{"compound": "reaction MoH2Cp2(g) + 20 H2O(g) → Mo(s) + 10 CO2(g) + 26 H2(g)", "method": "rev-vdW-DF2", "remark": "this method missed its lab check, putting depositions too far uphill", "reaction energy (electronic) [eV]": 8.04, "reaction free energy ΔG(T = 200 °C, p_i = 1 bar for each gas) [eV]": -3.93, "reaction free energy ΔG(T = 300 °C, p_i = 1 bar for each gas) [eV]": -5.51, "reaction free energy ΔG(T = 400 °C, p_i = 1 bar for each gas) [eV]": -7.16}